When the (100) surface of MgZnO2 (Pmmn) (7.6 Å film) is calculated with revTPSS (remark: doubtful: it includes the strain energy of another functional's geometry), the surface energy per unit area is 2.00 J m⁻².